{"compound": "gas-phase dissociative ionization e⁻ + Pt(CO)3(SMe2) → Pt(CO)3⁺ + Me2S + 2 e⁻", "method": "ωB97M-V//ωB97X-D3(BJ)", "remark": "not checked against measurements", "thermochemical threshold Eth(0 K) [eV]": 8.85}
{"compound": "amorphous SiO2 capped with amorphous HfO2", "system": "O atom (bonded to 3 Hf at 2.01 to 2.22 Å; 2.3 Å from the defect's centre; 2.3 Å into the amorphous HfO2 from the interface) at an O vacancy with added H (charge -1; 1.5 Å into the amorphous HfO2 from the interface) in a stack", "method": "PBEsol ΔSCF on HSE06 geometries", "remark": "atoms' shifts narrowly missed their lab check; one small model of the interface", "ΔEB(O 1s) relative to the same atom in the defect-free system [eV]": 0.24, "O 1s initial-state shift referenced to the same atom without the defect [eV]": 0.19, "O 1s ΔBE, final-state part (with defect minus without, same atom) [eV]": 0.05}
{"compound": "Si(100)-(2×1), with one H on each dimer atom", "system": "etch step (*Si)2(*SiH)SiH + Br(g) → (*Si)2(*SiH)Si• + HBr(g) (Br• taking H), 1.18 nm² cell", "method": "HSE06-D3(BJ)//r²SCAN+rVV10", "remark": "this method missed its lab check on barriers; a barrierless path may exist; a lower path may exist; semilocal DFT tends to lower or remove radicals' barriers; the saddle may be that of another motion", "ΔE‡ relative to the initial state of the path [eV]": -0.02}
{"compound": "added Mo atom in a-Ta50C25N25", "system": "relaxation started from the biggest holes in the network, averaged over sites", "method": "r²SCAN", "remark": "this method missed its lab check; a learned potential made the glass; an estimate, as the glass settled further at some sites; the glass settled further at some sites; single hops understate the barrier to diffusion", "solution energy at the saddle point of the lowest-barrier hop, relative to bulk Mo [eV]": 2.78}
{"compound": "gaseous SiMe(OEt)3", "system": "name: triethoxy(methyl)silane", "method": "binary-encounter-Bethe (BEB) theory on G0W0 levels//ωB97X-D3(BJ)", "remark": "this method missed its lab check", "maximum total electron ionization cross section σ_max [Å²]": 28.8}
{"compound": "gas-phase ligand exchange Sc(MeCp)3 + Al(CH3)3 → Sc(MeCp)2(CH3) + Al(MeCp)(CH3)2", "method": "r²SCAN-D4//ωB97X-D3(BJ)", "remark": "not checked against measurements", "298 K enthalpy of the transition structure for elementary step 1 of 2 on the singlet PES relative to infinitely separated reactants [kJ/mol]": 0.0}
{"compound": "(001)-oriented anatase TiO2 after surface hydroxylation (4.7 × 10¹⁴ terminal OH groups/cm²)", "system": "surface Ti atom (bonded to 5 O, and to O of the adsorbate; 1.6 Å below the adsorbate-free surface's top heavy atom) beside intact adsorbed acetylacetone (enol), 0.78 nm⁻² coverage", "method": "PBEsol ΔSCF on r²SCAN+rVV10 geometries", "remark": "the real surface's full reconstruction is left out; less sure, as electrons probably drifted into a level that the hole pulls down; less sure for a transition metal in a compound", "Ti 2p3/2 core-level shift with respect to the substrate line [eV]": 0.05}
{"compound": "hydroxyl-terminated monoclinic HfO2 (-111) (terminal OH: 2.3 nm⁻², bridging OH: 2.3 nm⁻², H2O: 2.3 nm⁻²)", "system": "C atom (in C6H18N3Zr; bonded to 3 H and N; one of 6 alike) of the adsorbed product of the step O-H* + Zr(NMe2)4 → O-Zr(NMe2)3* + HNMe2, 0.76 nm⁻² coverage", "method": "r²SCAN+rVV10", "remark": "the product may have lower forms", "smallest bonded C–H distance [Å]": 1.09, "largest bond length d(C–H) [Å]": 1.10, "C–N bond length [Å]": 1.45, "height above the topmost non-hydrogen atom of the adsorbate-free surface [Å]": 2.7}
{"compound": "restructured a-Si3N4 with NH2 and NH", "system": "one impact of a neutral 25 eV Cl atom, incidence along the surface normal, lateral distance 1.12 Å to the N atom 4.2 Å below the top and 0.41 Å to the Si atom 5.2 Å below the top, slab temperature 0 K, at peak projectile force", "method": "PBEsol on r²SCAN geometries", "remark": "not checked against measurements; one trajectory, not a mean; a learned potential made the glass", "potential energy V (zero for the slab at rest with the projectile far away) [eV]": 9.89}
{"compound": "gallium antimonide (GaSb)", "system": "Cu replacing Ga, lowest-energy structure taken separately for each charge", "method": "DD-r²SCAN", "remark": "not checked against measurements", "relaxation volume for q = -2, EF at the VBM [Å^3]": -7.9, "relaxation volume ΔV_rel of the -2 charge state, Fermi energy at the conduction band edge [Å^3]": -54.4, "biaxial strain coefficient of the formation energy ((001) plane, tensile strain positive) in charge state -2, Fermi energy at the valence-band maximum [meV/%]": 31, "strain sensitivity of the charged-state formation energy at the VBM, q = -2, uniaxial tensile stress along [110], signed per unit tensile strain [meV/%]": 15}
{"compound": "dehydrated amorphous SiO2 with strained, exposed Si sites and 1.4 free OH/nm²", "system": "surface Si atom (bonded to 4 O, and to N of the adsorbate; 1.0 Å below the adsorbate-free surface's top heavy atom) beside intact adsorbed ZrCp(NMe2)3, 0.69 nm⁻² coverage", "method": "HSE06 ΔSCF on r²SCAN+rVV10 geometries", "remark": "its lab check passed, but had no case like this; one small patch, and a learned potential made the glass; the surface is metastable, as it has a lower form; partly dissociated, with a bond stretched by over 18%; at best metastable, as a reacted form is lower", "binding energy Eb of the silicon 2p3/2 level with respect to the vacuum level of the surface without adsorbates (calibrated to one measured line) [eV]": 108.55, "Si 2p3/2 core-level shift with respect to the substrate line [eV]": -0.30}
{"compound": "amorphous In-Ga-Zn oxide (In:Ga:Zn = 2:1:3)", "system": "O atom (bonded to 2 In and 2 Zn; 3.97 Å from the defect) at interstitial H (charge -1; as H on metal; nearest metals Zn at 1.6 Å, Zn at 1.7 Å, Ga at 2.5 Å, Zn at 2.5 Å and Ga at 3.0 Å)", "method": "r²SCAN", "remark": "such values missed their lab check; a learned potential made the glass; usually not the lowest form at this charge", "NQCC C_Q for ¹⁷O [MHz]": 3.03, "ηQ": 0.42}
{"compound": "Co(CO)3(NO) on the Al/Co-terminated (110) surface of CoAl at an initial CH3 coverage of 4.4 nm⁻²", "system": "surface cell area 0.91 nm²", "method": "optB88-vdW//rev-vdW-DF2", "remark": "a rough estimate, and no saddle", "energy barrier for the molecule to penetrate the adlayer, relative to the gas phase [eV]": 0.22}
{"compound": "TaN", "space_group": "P-62m", "system": "Br trapped at a vacancy of N, Br next to 5 Ta and 6 N", "method": "r²SCAN", "remark": "not checked against measurements; the small cell strains the interstitial, raising its energy", "Eb of interstitial Br to the vacancy (no ZPE, Eb > 0 for attraction) [eV]": 3.59, "interstitial Br–vacancy binding energy including zero-point energy (positive = attractive) [eV]": 3.59}
{"compound": "carbon atom adsorbed on the Sc termination of ScSi(010)", "system": "lattice axes ordered c < a < b, 1.7 C/nm², energetically most favourable site", "method": "rev-vdW-DF2", "lowest of three vibrational eigenfrequencies with only the C atom free to move [1/cm]": 260, "ν_mid(C) (middle of 3 modes, fixed host) [1/cm]": 657, "highest of three vibrational eigenfrequencies with only the C atom free to move [1/cm]": 687}
{"compound": "the reaction WO(C6H6)* → WO* + C6H6* on W(110)", "method": "harmonic transition-state theory on RPBE//rev-vdW-DF2", "log10 of the reverse reaction rate per site in s⁻¹ at unit coverages and 300 °C": 9.6}
{"compound": "Cu on In's site with added H near the interface of amorphous HfO2 on amorphous In2O3", "system": "3.2 Å into the amorphous In2O3 from interface 1", "method": "HISS", "remark": "one site in one model; a metastable level in HSE06; its depth differs with its charge; not checked against measurements", "thermodynamic charge-state transition energy (+1/0) measured from the valence band top of amorphous In2O3 [eV]": 1.46}
{"compound": "bare β-Ga2O3(010)", "system": "F atom (in F4Mo; bonded to Mo; F-Mo 1.83 Å) of reacted MoF6 (split into F4Mo (on Ga and O) and 2 × F (on Ga)), coverage 0.73 per nm²", "method": "HSE06 ΔSCF on r²SCAN+rVV10 geometries", "remark": "its lab check passed, but had no case like this; the surface is metastable, as it has a lower form; other products may be lower; less sure, as electrons probably drifted into a level that the hole pulls down", "binding energy Eb of the fluorine 1s level with respect to the vacuum level of the surface without adsorbates (calibrated to one measured line) [eV]": 691.08}
{"compound": "a free-standing (001) film of 6 cation layers cut from antipolar orthorhombic (Pbca) Hf0.5Zr0.5O2", "system": "indexed on a 10.0 × 5.2 × 5.1 Å cell, Hf and Zr in alternate planes, bare, doped with 1 Ge for Hf per 53 Å² cell, dopants in the second cation layer", "method": "LDA on r²SCAN+rVV10 geometries", "remark": "not checked against measurements", "reaction energy for Ge doping that consumes rutile GeO2 and yields monoclinic HfO2 [eV per Ge]": 0.531, "doping-induced change in the vacuum level difference (dopant-side surface minus opposite surface) [eV]": 0.90}
{"compound": "magnesia (MgO)", "system": "Pt replacing Mg, spin-polarized, total moment 0 μB at charge state +2 and 1 μB at charge state +1", "method": "HSE", "remark": "such values missed their lab check", "free-to-bound emission linewidth at 0 K (hole capture in charge state +1) [eV]": 0.77}
{"compound": "regular C–C bond in the near-interface region of SiO2-covered 4H-SiC polar surfaces (structural model 4)", "system": "1.1 Å into the 4H-SiC from interface 1, the Si face, (0001), of 4H-SiC against SiO2, total charge 0, reaction: C-C + H2O → C-OH + H-C", "method": "HISS + transition-state theory with a kT/h prefactor", "remark": "one path at one site in one model; not checked against measurements", "log10 of the zero-point-energy-corrected forward reaction frequency in Hz (s⁻¹) at 125 °C": -30.4, "log10 of the zero-point-energy-corrected forward reaction frequency in Hz (s⁻¹) at 400 °C": -12.5, "log10(k_rev/s⁻¹) with zero-point energy correction at 125 °C": -17.7, "log10(k_rev/s⁻¹) with zero-point energy correction at 400 °C": -4.9}
{"compound": "gaseous pentacarbonyliron (Fe(CO)5)", "system": "O atom (bonded to C; the lower in binding energy of 2 such; one of 3 alike), isolated, in vacuum", "method": "all-electron r²SCAN ΔSCF on r²SCAN+rVV10 geometries", "O 1s binding energy shift relative to O bonded to 2 H in gas-phase H2O [eV]": -0.03}
{"compound": "polar Pca2₁ ZrO2 with cation-site fractions of 6.25% Ge and 6.25% Ce", "system": "0 GPa, Zr28Ge2Ce2O64 quasirandom supercell, single configuration", "method": "GGA-PBEsol", "remark": "linear only in small fields", "orientationally averaged static dielectric constant, clamped cell": 31.6, "εaa(0) at fixed strain, a being the long axis": 23.3, "static dielectric constant along b at fixed strain": 32.9, "ε33^S (static, polar axis c)": 38.6}
{"compound": "Si-site Mn at the coherently matched interface of TiSi2(001) (C54 structure) with SiO2(0001) (α-quartz, O termination)", "system": "substituting on the most compressed Si site, one solute atom per 0.59 nm², matched at 1:1 surface cells, rotated by 0.1°, SiO2 strained by -2.9% and -3.4%, with a the shortest axis and c the longest", "method": "r²SCAN", "remark": "not checked against measurements; an idealized interface, with no sites tried inside the SiO2", "ΔE_seg from a substitutional site in bulk TiSi2 (negative = attractive) [eV]": -1.58}
{"compound": "bare 4H-SiC(11-20)", "system": "N atom (bonded to 2 C and Hf, and to Si of the surface; one of 3 alike) of intact adsorbed Hf(NMe2)4, coverage 0.93 per nm²", "method": "r²SCAN on r²SCAN+rVV10 geometries", "remark": "partly dissociated, with a bond stretched by over 18%", "Bader charge on N in the ground state [e]": -1.45, "N Bader charge (core-hole state, incl. hole charge) [e]": -1.30, "increase in the adsorbate's Bader electron population with the core hole (an overestimate of the charge transfer)": 0.22, "spread of the N 1s initial-state shifts across like atoms (highest minus lowest) [eV]": 0.49}
{"compound": "Zn diffusion along the Σ5 (001) twist grain boundary in fcc Cu", "method": "r²SCAN", "remark": "this method missed its lab check", "activation energy for migration of the Zn–vacancy pair on Cu sites along [310] [eV]": 0.37, "activation energy for migration of the Zn–vacancy pair on Cu sites along [-130] [eV]": 0.36, "migration energy of the Zn interstitial or interstitialcy along [310] [eV]": 0.33, "migration energy of the Zn interstitial or interstitialcy along [-130] [eV]": 0.33}
{"compound": "the reactant complex of the gas-phase oxygen transfer Ir(Me-amd)(CO) + N2O → IrO(Me-amd)(CO) + N2", "system": "singlet; Me-amd: N,N'-dimethylacetamidinate", "method": "ωB97X-D3(BJ)", "distance between the N and O atoms whose bond is broken in the reaction [Å]": 1.19, "MBO(N–O) for the bond broken during the reaction": 1.82, "Ir–O distance (bond formed in the reaction) [Å]": 4.28, "Mayer bond order of the Ir–O bond formed in the reaction": 0.05}
{"compound": "α-AlF3(01-12) with a single AlF3 ad-unit", "system": "reaction Al* + 3 F* + N2H4(g) → AlF3(N2H4)(g) at the added Al atom (originally bonded to 5 F), 1.92 nm² surface cell", "method": "RPBE//r²SCAN+rVV10", "remark": "not checked against measurements", "ΔE_rxn per atom removed (overall reaction) [eV]": 0.36}
{"compound": "IrAl", "space_group": "Pm-3m", "system": "interstitial Br (Br_i) diffusion, at the highest-energy saddle point for 3D diffusion, Br coordinated by 4 Al and 2 Ir", "method": "r²SCAN", "remark": "the real crystal is probably full of vacancies, unlike this ideal one; rough, from a coarse k-mesh", "relaxation volume [Å^3]": 34.8}
{"compound": "zirconium disilicide (ZrSi2)", "space_group": "Cmcm", "system": "freestanding [001]-oriented nanowire, 0.42 nm in diameter,, 3 atoms per unit cell, composition ZrSi2", "method": "r²SCAN", "remark": "this method missed its lab check on elements' work functions; magnetic here, unlike the bulk, perhaps spuriously", "electron work function [eV]": 4.02}
{"compound": "amorphous In-Zn oxide (In:Zn = 1:2)", "system": "Zn atom (bonded to 4 O; 2.91 Å from the defect) at an O vacancy with one H 3.9 Å away (charge -1; as H on metal; the missing O was bonded to 1 In and 3 Zn; the metals nearest to the vacant site are In at 1.7 Å, Zn at 1.8 Å, In at 2.4 Å, In at 2.5 Å and Zn at 3.2 Å)", "method": "r²SCAN", "remark": "such values missed their lab check; a learned potential made the glass; it may ionize in a larger cell; metals trap two of the electrons, and in HSE06 such forms are almost never as stable as charge +1; includes a lasting rearrangement of the glass", "zinc-67 quadrupolar coupling C_Q [MHz]": 18.5, "ηQ": 0.30}
{"compound": "the gas-phase oxidative addition Pt(CH2CHCH2)2 + HBr → PtH(CH2CHCH2)2Br", "method": "ωB97X-D3(BJ)", "Pt partial charge in the first reactant (Hirshfeld scheme) [e]": 0.27, "R_Br–H (reacting bond in reactant 2) [Å]": 1.42, "MBO of the reacting Br–H bond in reactant 2": 0.99, "net atomic charge of Br in the second reactant from Hirshfeld analysis [e]": -0.10}